First-principles data

## amorphous InGaZnO4, In atom (with a share of the trapped electrons; neighbours O at 2.18, 2.19, 2.22, 2.25 and 2.48 Å; nearest metal In at 2.94 Å; 2.75 Å from the defect) at interstitial H (charge -1; as a hydroxyl; nearest metals Zn at 2.3 Å, Ga at 2.4 Å, Zn at 2.6 Å, Ga at 2.7 Å and Zn at 2.7 Å)
r²SCAN results
remark: a learned potential made the glass; the structure isn't a minimum in HSE06; it may ionize in a larger cell; metals trap two of the electrons, and in HSE06 such forms are almost never as stable as charge +1; includes a lasting rearrangement of the glass
gain of s electrons in the atom's sphere (relative to the same atom without the defect): 0.13